Formula & Symmetry & System & Functional & Remark & Result \\
\hline
Fe9AlGa2 & P-3m1 & - & GGA-PBEsol & - & density of states within about 0.4 eV of the Fermi level 0.700 states/eV per atom; spin polarisation near the Fermi level -15.68 %; shear modulus (Hill average) 64.89 GPa; Young's modulus (Hill average) 174.4 GPa; highest zone-centre vibration of the computed cell 375.6 cm⁻¹; largest spin moment on one atom 2.336 μB \\
VMn3Se6 (vanadium manganese selenide) & R3, no. 146 & Ti_Mn (site 2 of 3), on 1 of 9 sublattice sites & AM05 & not the ground state & density of states within about 0.4 eV of the Fermi level 0.832 states/eV per atom; spin polarisation near the Fermi level 0.04 %; net spin moment of the cell 27.16 μB; largest spin moment on one atom 3.215 μB \\
Co3GaC (cobalt gallium carbide) & Pm-3m, no. 221 & Si_C, on 1 of 7 sublattice sites & HSEsol & - & density of states within about 0.4 eV of the Fermi level 0.338 states/eV per atom \\
intermetallic HfCoAl & P31m, no. 157 & neutral Vac_Co (6-fold site), 27 atoms/cell & r²SCAN & - & density of states within about 0.4 eV of the Fermi level 0.637 states/eV per atom \\
Zr5GaSn3 & P63/mcm & As substituting for Sn, 1 in 12 & GGA-PBEsol & - & density of states within about 0.4 eV of the Fermi level 0.601 states/eV per atom \\
Ta2W2MoN5 & P-6m2 & neutral N vacancy (next to 3 Mo and 3 W), 40-atom cell & OFR2 & - & density of states within about 0.4 eV of the Fermi level 0.330 states/eV per atom \\
ordered BaIn0.5Ga1.5 & Fmmm, no. 69 & neutral Vac_Ga (site 2 of 2), 24 atoms/cell & r²SCAN+D3(BJ) & - & density of states within about 0.4 eV of the Fermi level 0.560 states/eV per atom \\
intermetallic Ti3Ni4 & R-3, no. 148 & Rh_Ni (14-fold site), on 1 of 16 sublattice sites & HSE & - & density of states within about 0.4 eV of the Fermi level 0.500 states/eV per atom \\
1T-S2Ta & - & - & r²SCAN & - & density of states within about 0.4 eV of the Fermi level 0.458 states/eV per atom \\
La2Pd4GaAs3 (lanthanum palladium gallium arsenide) & C222, no. 21 & Au_Pd (site 3 of 3), on 1 of 12 sublattice sites & r²SCAN & - & density of states within about 0.4 eV of the Fermi level 0.429 states/eV per atom \\
intermetallic Sc4RuCu2Zn & R-3m, no. 166 & neutral Cu_Ru, 32 atoms/cell & OFR2 & - & density of states within about 0.4 eV of the Fermi level 0.688 states/eV per atom \\
Sr2Au6Ge3 (strontium gold germanide) & P31m, no. 157 & - & HSE & - & density of states within about 0.4 eV of the Fermi level 0.347 states/eV per atom \\
Fe3O4 & I41/amd & P substituting for O, 1 in 16 & r²SCAN & doubtful & density of states within about 0.4 eV of the Fermi level 0.433 states/eV per atom; spin polarisation near the Fermi level -98.55 %; net spin moment of the cell 47 μB \\
intermetallic Ta2NiAl3 & R-3m, no. 166 & In_Al, on 1 of 12 sublattice sites & HSE & - & density of states within about 0.4 eV of the Fermi level 0.389 states/eV per atom \\
intermetallic RhCoRu2Ni2 & Cm, no. 8 & - & SOGGA & - & density of states within about 0.4 eV of the Fermi level 1.472 states/eV per atom; spin polarisation near the Fermi level -8.87 %; largest spin moment on one atom 1.491 μB \\
intermetallic Cu6ZnGa & P-6m2, no. 187 & - & DFT-LDA & - & density of states within about 0.4 eV of the Fermi level 0.288 states/eV per atom \\